{"compound": "C12H21NO4", "space_group": "P1", "method": "r2SCAN+rVV10", "bulk modulus B_0 [GPa]": 10}
{"compound": "Al2V8Nb", "space_group": "C2/m", "method": "DFT (r2SCAN)", "bulk modulus B_0 [GPa]": 124}